1. the reaction Al(CH3)2F* → Al(CH3)F* + CH3* on Mo(321): optB88-vdW//rev-vdW-DF2 (remark: this method puts whole depositions too far uphill) energy change of the surface reaction, each species adsorbed on its own -0.59 eV
2. amorphous HfO2, reaction Hf-O + NH3 → Hf-NH2 + H-O of one molecule with one Hf-O bond, mean over 3 typical bonds: rev-vdW-DF2 on r2SCAN+rVV10 geometries (remark: the same calculation in r2SCAN+rVV10 missed its lab check on reaction energies; a learned potential made the glass; the search is unsure in glasses with a metal; at some sites the attacked bond doesn't fully break) Δ_rE relative to the infinitely separated molecule and glass, negative if exoergic 1.68 eV
3. the reaction CH2C(C)C(C)CHCHCC* → CH2C(C)C(C)CHCHC* + C* on Ru(0001): RPBE//rev-vdW-DF2 (remark: not checked against measurements) energy change of the surface reaction, each species adsorbed on its own -0.59 eV
4. a-SiO2 with 4.1 OH/nm², reaction O-H* + O-BCl2* → (O)2BCl* + HCl (later ligand exchange; following O-H* + BCl3 → O-BCl2* + HCl; the grafted B is bonded to one O and one OH of the surface), 1.45 nm² supercell: rev-vdW-DF2//r2SCAN+rVV10 (remark: not checked against measurements; one patch of a glass that a learned potential made) energy change of reaction, final state = separated products -0.12 eV, ΔE_rxn (adsorbed products, before desorption) -0.35 eV, desorption energy of the gaseous product 0.24 eV
5. clean (110) facet of W, reaction Et2S → C2H5S* + C2H5* (Et2S = diethyl sulfide), surface cell area 1.13 nm²: rev-vdW-DF2//r2SCAN+rVV10 (remark: not checked against measurements) energy of the adsorbed products relative to the separated reactants -3.23 eV
6. loss of chlorine to the surface, cyclo[CH(SiCl3)CHCHCHCH]* → cyclo[CH(SiCl2)CHCHCHCH]* + Cl*, on Si-terminated C54-TiSi2(111): optB88-vdW//rev-vdW-DF2 (remark: not checked against measurements) energy change of the surface reaction, each species adsorbed on its own -0.37 eV
7. surface step RhO(acac)* → RhO* + acac* on the Rh(211) surface, acac: acetylacetonate: RPBE//rev-vdW-DF2 (remark: this method puts whole depositions too far uphill) energy change of the surface reaction, each species adsorbed on its own -0.34 eV
8. reaction ZrCp2* → Zr(Cp)* + (Cp)* on Si-terminated ZrSi2(021) (axes c < a < b): RPBE//rev-vdW-DF2 (remark: this method puts whole depositions too far uphill) energy change of the surface reaction, each species adsorbed on its own -0.17 eV
9. the reaction CHNH2* → CNH2* + H* on Si-terminated hexagonal MoSi2(10-11): r2SCAN+rVV10//rev-vdW-DF2 (remark: not checked against measurements) energy change of the surface reaction, each species adsorbed on its own 0.06 eV
10. surface reaction CH3CH2CH_ads → CH3CH2C_ads + H_ads on single-crystal Ir(211): RPBE//rev-vdW-DF2 (remark: not checked against measurements) energy change of the surface reaction, each species adsorbed on its own -0.48 eV
11. dissociation of adsorbed Al(CH3)Cl2 into Al(CH3)Cl* and Cl* on Al-terminated Al3Ta(110): rev-vdW-DF2 (remark: this method puts whole depositions too far uphill) energy change of the surface reaction, each species adsorbed on its own 0.47 eV
12. Si–F bond cleavage in SiF* to form Si* and F* on Si-terminated IrSi(011) (axis convention b < a < c): r2SCAN+rVV10//rev-vdW-DF2 (remark: not checked against measurements) energy change of the surface reaction, each species adsorbed on its own -0.22 eV
13. amorphous TiO2 with 4.1 OH per nm², reaction Ru(EtCp)2 → Ru(EtCp)* + EtCp* (Ru(EtCp)2 = bis(ethylcyclopentadienyl)ruthenium), 1.46 nm² cell: optB88-vdW//r2SCAN+rVV10 (remark: not checked against measurements; one patch of a glass that a learned potential made) reaction energy with the products still adsorbed and the surface annealed, referenced to the separated reactants 0.27 eV
14. the reaction Nb(N(CH3)2)2* → Nb(N(CH3)2)* + N(CH3)2* on Si-terminated NbSi2(10-12): RPBE//rev-vdW-DF2 (remark: this method puts whole depositions too far uphill) energy change of the surface reaction, each species adsorbed on its own -0.34 eV
15. reaction H2* + I* → HI* + H* on Si-terminated TaSi2(10-12): rev-vdW-DF2 (remark: not checked against measurements; the surface itself rearranges) energy change of the surface reaction, each species adsorbed on its own 1.01 eV
16. the reaction CH3CH2CH2* → CH3CH2CH* + H* on Ni/Si-terminated NiSi(010) (axes b < a < c): optB88-vdW//rev-vdW-DF2 (remark: not checked against measurements) energy change of the surface reaction, each species adsorbed on its own -0.07 eV
17. bare TiN(100), reaction [C4H7O]* + Ru(tmm)(CO)3 → [C4H7O]Ru(tmm)(CO)2* + CO (Ru(tmm)(CO)3 = tricarbonyl(trimethylenemethane)ruthenium) at a full inhibitor layer of butanal (bound by butanal → C4H7O* + ½ H2; 5.6 per nm²), less one molecule per cell,, 1.78 nm² cell: rev-vdW-DF2//r2SCAN+rVV10 (remark: not checked against measurements) overall reaction energy, separated reactants to separated products 2.15 eV
18. a-SiBCN (8 at.% H, Si28B24N54C8H10 supercell), reaction B-C + H2O → B-OH + H-C of one molecule with one B-C bond, at a representative 1.6 Å B–C bond, with the attacked B coordinated by 2 N and 1 C, and the leaving C by 4 B at 108°, 118° and 119° to that bond: rev-vdW-DF2 on r2SCAN+rVV10 geometries (remark: the same calculation in r2SCAN+rVV10 missed its lab check on reaction energies; the glass is a bond-switching model; this glass's gap and easiest reactions may be those of defects) Δ_rE relative to the infinitely separated molecule and glass, negative if exoergic 0.69 eV
19. bare Cu(111), reaction [C2H5O]* + Hf(NEtMe)4 → NEtMe* + [C2H5O]Hf(NEtMe)3 (Hf(NEtMe)4 = tetrakis(ethylmethylamido)hafnium) at a full inhibitor layer of ethanol (bound by EtOH → C2H5O* + ½ H2; 4.7 per nm²), 1.48 nm² cell: r2SCAN+rVV10 (remark: not checked against measurements; a surface atom is drawn up, over an unknown barrier) energy of the adsorbed products relative to the separated reactants 0.23 eV, overall reaction energy, separated reactants to separated products 1.04 eV
20. reaction Ni(CH2CHCH2)(Cp)* + H* → Ni(Cp)* + CH3CHCH2* on Ni-terminated δ-Ni2Si(100) (axes b < a < c): r2SCAN+rVV10//rev-vdW-DF2 (remark: this method puts whole depositions too far uphill) energy change of the surface reaction, each species adsorbed on its own -0.54 eV
21. Pt(111) with 0.9×10¹⁴ O/cm² on its terrace, etch step *PtO + *O → PtO2(g) (the Pt is an adatom, and takes O from the terrace), 1.07 nm² supercell: rev-vdW-DF2//r2SCAN+rVV10 (remark: not checked against measurements; its electronic state is in doubt) reaction energy with the separated products as the final state 2.37 eV, surface reaction energy before product desorption 0.32 eV, product desorption energy 2.05 eV
22. clean wurtzite ZnO(10-10) surface, etch step *OH + *OH → *O + H2O(g) (H2O forming from OH and a neighbouring OH; once the site has reacted with 2 HCl), 1.34 nm² supercell: ωB97M-V//r2SCAN+rVV10 (remark: not checked against measurements; the initial surface may have a lower form) reaction energy with the separated products as the final state 2.35 eV, surface reaction energy before product desorption 1.18 eV
23. the reaction Mo(NH2)Cl2* → Mo(NH2)Cl* + Cl* on Mo/N-terminated β-Mo2N(001): optB88-vdW//rev-vdW-DF2 (remark: this method puts whole depositions too far uphill; the program warned about an electronic state) energy change of the surface reaction, each species adsorbed on its own -0.22 eV
24. reaction Ni(dmap)* + H* → Ni* + Hdmap* on Ni(111), Hdmap: 1-dimethylamino-2-propanol, dmap: 1-dimethylamino-2-propoxide: optB88-vdW//rev-vdW-DF2 (remark: this method puts whole depositions too far uphill) energy change of the surface reaction, each species adsorbed on its own 1.12 eV